Simulation summary

compound & case & method & remark & net growth per cycle of molybdenum at a deposition temperature of 100 °C [atoms/nm²] & net growth per cycle of silicon at a deposition temperature of 100 °C [atoms/nm²] & net growth per cycle of molybdenum at a deposition temperature of 200 °C [atoms/nm²] & net growth per cycle of silicon at a deposition temperature of 200 °C [atoms/nm²] \\
\hline
thermal ALD of MoSi2 on Si-terminated hexagonal MoSi2(10-11) from MoF6, then SiHCl3, then H2 & doses: 10 Pa for 2 s then 100 Pa for 10 s then 100 Pa for 10 s, with 5 s purges & a mean-field microkinetic model on r2SCAN+rVV10//rev-vdW-DF2 (worse than guessing on published processes) & this model missed its lab check; saturation is unsure, as dense layers rebuild the surface; no growth of MoSi2; that may be false, as this functional puts deposition too far uphill & 0.00 & 0.00 & 0.00 & 0.00 \\